La2PdZn (P2_1/m, #11), neutral Zn monovacancy, 32-atom cell
functional: HISS
electronic DOS in a window of about ±0.4 eV centered on the Fermi energy: 0.750 states/eV per atom

LaYPS (R3m, #160), Cl-for-S substitution, 1 in 7
functional: MS-PBEl
electronic DOS in a window of about ±0.4 eV centered on the Fermi energy: 0.356 states/eV per atom

La6As2P3S (C2/m), neutral As vacancy, 36-atom cell
functional: HSE03
electronic DOS in a window of about ±0.4 eV centered on the Fermi energy: 0.304 states/eV per atom

Hf4VC5 (R-3m, #166)
functional: r2SCAN+SOC
electronic DOS in a window of about ±0.4 eV centered on the Fermi energy: 0.250 states/eV per atom

Mo4Pt3Ag (Cmm2, #35)
functional: PBEsol
electronic DOS in a window of about ±0.4 eV centered on the Fermi energy: 0.679 states/eV per atom

MnFe6Pt2Ni (P4mm), Cr substituting for Fe (next to 8 Fe and 4 Ni), 8.33% Cr
functional: PBEsol
remark: doubtful
electronic DOS in a window of about ±0.4 eV centered on the Fermi energy: 1.114 states/eV per atom
spin polarization around the Fermi energy: -18.28 %
total magnetization of the cell: 20.39 μB
maximum site-projected spin moment: 2.779 μB

Ti4Rh3 (R-3, #148), neutral interstitial C atom, 28-atom cell
functional: r2SCAN-L
electronic DOS in a window of about ±0.4 eV centered on the Fermi energy: 0.989 states/eV per atom

Mg2HfZrRh4 (P4/mmm)
functional: r2SCAN+SOC
electronic DOS in a window of about ±0.4 eV centered on the Fermi energy: 0.281 states/eV per atom

Ca6Mg2O (Fm-3m, #225), Cl-for-O substitution, 1 in 4
functional: r²SCAN
electronic DOS in a window of about ±0.4 eV centered on the Fermi energy: 0.744 states/eV per atom

La2RuN3 (Immm)
functional: r²SCAN
electronic DOS in a window of about ±0.4 eV centered on the Fermi energy: 0.651 states/eV per atom

Y2TaNbSi2 (P-4m2, #115), neutral Ta self-interstitial, 24-atom cell
functional: r²SCAN
electronic DOS in a window of about ±0.4 eV centered on the Fermi energy: 0.598 states/eV per atom

zirconium monosulfide (P4/nmm, #129)
functional: PBEsol
electronic DOS in a window of about ±0.4 eV centered on the Fermi energy: 0.588 states/eV per atom